compound, symmetry, system, theory, remark, result
GaN, -, "silicon-on-nitrogen substitution, net magnetization 1 μB (q = +2), 2 μB (q = +1), metastable geometry for q = +1", DD-r²SCAN + one-dimensional multiphonon theory with HSE06 coupling, "it has rearranged away from the named sites; one charge is never the lowest (negative U); the same atoms are lower as another defect; from an extrapolated curve; such values missed their lab check badly, and real capture can be far faster", direct multiphonon capture cross-section at 300 K (electron capture at charge +2) 4.3e-14 cm²
wurtzite-structure Al0.75Sc0.25N with 6.25% cation-site occupancy by silicon and 2.08% charge-compensating metal-site vacancies, -, "(0001) epitaxial film, -3% biaxial strain, alloy modeled by one Al32Sc12Si3N48 SQS", r2SCAN meta-GGA, not checked against measurements, lattice constant a 3.119 Å; lattice constant c 5.138 Å
pristine Mo(110), -, "reaction [C5H7O2]* + Mo(NtBu)2(NMe2)2 → NMe2* + [C5H7O2]Mo(NtBu)2(NMe2)* (Mo(NtBu)2(NMe2)2 = bis(tert-butylimido)bis(dimethylamido)molybdenum) at a full inhibitor layer of acetylacetone (enol) (bound by Hacac → C5H7O2* + ½ H2; 3.3 per nm²), surface cell area 1.54 nm², p = 10 Pa", transition-state theory on rev-vdW-DF2//r²SCAN+rVV10, "not checked against measurements; from a constrained structure, not a true saddle; with estimated vibrations", Arrhenius activation energy of the reaction from the adsorbed state (250 °C) 4.52 eV; log10 of the rate constant of the reaction from the adsorbed state in s⁻¹ (250 °C) -34.0; log10 of the reaction probability per collision (250 °C) -48.6
amorphous In-Ga-Zn oxide (In:Ga:Zn = 1:1:2), -, "O atom (bonded to 2 In and 2 Zn; 2.37 Å from the defect) at interstitial H (charge -1; as a hydroxyl; nearest metals Zn at 2.4 Å, Zn at 2.5 Å, Zn at 2.6 Å, In at 2.8 Å and Zn at 3.1 Å)", r2SCAN meta-GGA, "not checked against measurements; a learned potential made the glass; it may ionize in a larger cell; metals trap two of the electrons, and in HSE06 such forms are almost never as stable as charge +1; without the cell's charged background, about 0.2 eV higher per unit of positive charge; with the core hole its sign may differ", initial-state O 1s binding-energy shift (relative to its element's mean in the defect-free film) -0.29 eV; initial-state O 1s binding-energy shift (relative to the same atom without the defect) -0.07 eV
bare Ir(111) surface, -, "Cl atom (bonded to 3 Ir of the surface) of adsorbed atomic Cl, surface coverage 0.98 nm⁻²", RPBE ΔSCF on r²SCAN+rVV10 geometries, -, "core-level Cl 2p3/2 binding energy (from the Fermi level, calibrated to one measured line) 198.92 eV"
"P42/nmc Hf0.5Zr0.5O2 containing 3.12 cation% Gd, 3.12 cation% Sc and compensating vacancies on 1.56% of O sites", -, "relaxed lattice parameters and positions (zero stress), one Hf15Zr15GdScO63 SQS, no configurational averaging", DFT (PBEsol), not checked against measurements; 4f levels left out, calculated band gap (counting any defect levels) 4.07 eV
"tricarbonyl(2,3-dimethylbutadiene)ruthenium adsorbed on bare RuO2(110)", -, associative (non-dissociative) adsorption at 0.85 nm⁻², vdW-DF2, -, shortest bond from adsorbate C to surface O 1.30 Å
orthorhombic Pd2As, "Cmc2_1, No. 36", r2SCAN-optimized geometry with lattice parameters a < c < b, LAK, -, "product ρλ of resistivity and mean free path (constant mean free path, along a) 25.4 ×10⁻¹⁶ Ω m²; product ρλ of resistivity and mean free path (constant mean free path, along b) 24.3 ×10⁻¹⁶ Ω m²; product ρλ of resistivity and mean free path (constant mean free path, along c) 25.9 ×10⁻¹⁶ Ω m²; product ρλ of resistivity and mean free path (constant mean free path, from the conductivity's mean over directions) 25.2 ×10⁻¹⁶ Ω m²"
SiO2/relaxed Si0.75Ge0.25(001), -, Ge atom (bonded to 1 H at 1.52 Å and 3 Si at 2.41 to 2.42 Å; 0.6 Å into the Si0.75Ge0.25 from the interface) in a stack, HSE06 ΔSCF, atoms' shifts narrowly missed their lab check; one small model of the interface; the alloy is an ordered stand-in, core-level Ge 2p binding-energy shift (relative to the mean line inside the Si0.75Ge0.25) 0.20 eV
amorphous Al2O3 surface bearing 7.2 OH groups per nm², -, "reaction O-[C3H9Si]* + Mo(NtBu)2(NMe2)2 → O-Mo(NtBu)2(NMe2)* + [C3H9Si]NMe2 (Mo(NtBu)2(NMe2)2 = bis(tert-butylimido)bis(dimethylamido)molybdenum) at a full inhibitor layer of (dimethylamino)trimethylsilane (bound by SiMe3(NMe2) + H* → SiC3H9* + C2H7N; 2.7 per nm²), 1.11 nm² periodic slab model", r²SCAN+rVV10, one patch of a glass that a learned potential made; the slab has a lower form, reacting Si-N distance at the transition state 2.36 Å; reacting Mo-O distance at the transition state 2.67 Å; reacting Si-O distance at the transition state 1.72 Å; reacting Mo-N distance at the transition state 2.10 Å
thermal atomic layer deposition of rhodium on Rh(111) from alternating pulses of Rh(hfac)(CO)2 and H2, -, "doses: 10 Pa for 2 s then 100 Pa for 10 s, with 5 s purges, hfac: hexafluoroacetylacetonate", a mean-field microkinetic model on rev-vdW-DF2 (worse than guessing on published processes), "this model missed its lab check; the model has no sink for the precursor's carbon, so any that stays limits growth; no sign that the precursor is stable; the precursor may go on decomposing, so the real window may end far lower; the film may be impure; the window has gaps", highest temperature of the ALD window (scanned from 50 to 400 °C) 400 °C
amorphous Ga-Zn oxide (Ga:Zn = 1:5), -, "Zn atom (bonded to 4 O; 2.63 Å from the defect) at interstitial H (charge -1; as a hydroxyl; nearest metals Ga at 2.4 Å, Zn at 2.5 Å, Zn at 2.5 Å, Zn at 2.6 Å and Zn at 3.0 Å)", r2SCAN meta-GGA, "not checked against measurements; a learned potential made the glass; it may ionize in a larger cell; metals trap two of the electrons, and in HSE06 such forms are almost never as stable as charge +1; includes a lasting rearrangement of the glass; without the cell's charged background, about 0.2 eV higher per unit of positive charge; with the core hole its sign may differ", initial-state Zn 1s binding-energy shift (relative to its element's mean in the defect-free film) -0.55 eV; initial-state Zn 1s binding-energy shift (relative to the same atom without the defect) 0.17 eV
Ge-substituted rutile TiO2 (7 Ge_Ti per 8-f.u. cell), -, "one quasi-random cell, stress-free, space group Immm, the ideal rutile cell's axes a ≤ b", DFT-LDA, not checked against measurements, lattice constant a 4.405 Å; lattice constant b 4.405 Å; lattice constant c 2.877 Å; volume per formula unit 27.92 Å³; largest deviation of a cell angle from 90° 0.2 degrees
"hydrogenated amorphous silicon carbide (a-SiC:H, 42 at.% H, Si40C44H60 cell)", -, "reaction Si-C + HF → Si-F + H-C of one molecule with one Si-C bond, single typical site, bond length 1.92 Å, first shell of target Si: 4 C, of leaving C: 2 H and 2 Si, angles to the bond at C: 103°, 109°, 120°", r²SCAN+rVV10, the glass is a bond-switching model, zero-point correction to the energy of the molecule beside the bond before it reacts (relative to the free gas and the empty glass) 0.07 eV; zero-point correction to the reaction energy (from the free gas and the empty glass) 0.16 eV
tetragonal Hf2Si, "I4/mcm, No. 140", -, r²SCAN with spin–orbit coupling + Boltzmann transport, the same calculation in r2SCAN missed its lab check, phonon-limited resistivity at 673 K (along a) 77.6 μΩ cm; phonon-limited resistivity at 673 K (along c) 30.9 μΩ cm; phonon-limited resistivity at 673 K (averaged over directions) 51.6 μΩ cm
the reaction NH2N* → NHN* + H* on Ru(10-11), -, -, rev-vdW-DF2, -, N-H distance in the transition state (breaking bond) 1.36 Å; magnitude of the transition state's imaginary frequency (rigid slab) 1123 cm-1; net Bader charge on the adsorbate in the transition state -0.68 e; zero-point correction to the forward barrier -0.14 eV
adsorbed Ti(NH3) on N/Ti-terminated TiN(100), -, -, rev-vdW-DF2, this method missed its lab check, formation energy (against Ti(s) and NH3(g)) 1.01 eV
tetragonal BaGa4, "I4/mmm, No. 139", crystal structure from r2SCAN, PBEsol + Boltzmann transport with a constant relaxation time, the same calculation in r2SCAN missed its lab check on Hall coefficients for a constant mean free path; the mean Hall coefficient's sign depends on the scattering that is assumed, ordinary weak-field Hall coefficient at 295 K (negative if electron-like) (field along a) 3.01 ×10⁻¹⁰ m³/C; ordinary weak-field Hall coefficient at 295 K (negative if electron-like) (field along c) -0.773 ×10⁻¹⁰ m³/C; ordinary weak-field Hall coefficient at 295 K (negative if electron-like) (averaged over directions) 1.75 ×10⁻¹⁰ m³/C
wurtzite Al0.75Sc0.25N with Hf on 6.25% of the cation sites and compensating vacancies on 2.08% of the cation sites, -, "(0001) film at -1% biaxial strain, one quasi-random Al32Sc12Hf3N48 cell", r²SCAN+rVV10, -, mean Born effective charge of N (perpendicular to c) -2.74 e; mean Born effective charge of N (along c) -2.94 e
amorphous In-Ga-Zn-O (In:Ga:Zn = 3:1:2), -, O atom (of those within 4 Å) whose 1s level changes most at an O vacancy holding one H (charge -1; with two electrons trapped on metals), HSE06 ΔSCF on r²SCAN geometries, "not checked against measurements; a learned potential made the glass; without the cell's charged background, about 0.2 eV higher per unit of positive charge; most sites may ionize in a larger cell; some sites include a lasting rearrangement of the glass; most sites are probably less stable than at charge +1", "core-level O 1s binding-energy shift (relative to its element's mean in the defect-free film, mean over 10 sites) -0.44 eV; core-level O 1s binding-energy shift (relative to its element's mean in the defect-free film, lowest of 10 sites) -0.93 eV; core-level O 1s binding-energy shift (relative to its element's mean in the defect-free film, highest of 10 sites) 0.71 eV"
layered hexagonal (held flat) GaN with Sc on 25% of the cation sites, -, "clamped to the wurtzite phase's (0001) plane at -2% biaxial strain, one quasi-random Ga36Sc12N48 cell", DFT-LDA, the same calculation in HSE06 missed its lab check, calculated band gap (counting any defect levels) 2.44 eV
"CH2N* dissociation to HCN* + H* on the (110) face of the γ phase of TiAl, Al-terminated", -, -, harmonic transition-state theory on RPBE//rev-vdW-DF2, -, "log10 of the forward rate constant in s⁻¹ (200 °C) 6.1; log10 of the forward rate constant in s⁻¹ (300 °C) 7.3; log10 of the forward rate constant in s⁻¹ (400 °C) 8.2; log10 of the backward rate constant in s⁻¹ (300 °C, per site at unit coverages) 6.3"
dissociative electron capture by gaseous SF4Cl to give SF3Cl + F⁻, -, -, ωB97M-V//ωB97X-D3(BJ), not checked against measurements, thermochemical threshold energy at 0 K -1.51 eV
clean Si-Co-Si trilayer-terminated CoSi2(111), -, "surface Co atom (bonded to 7 Si, and to Co of the adsorbate; 0.7 Å below the adsorbate-free surface's top heavy atom) beside reacted Co(CO)3(NO) (split into C2CoNO3 (on Co and Si) and CO (on Co)), surface coverage 0.91 nm⁻²", RPBE ΔSCF on r²SCAN+rVV10 geometries, "its lab check passed, but had no case like this; other products may be lower", core-level Co 2p3/2 binding-energy shift (relative to the substrate's own line) -0.22 eV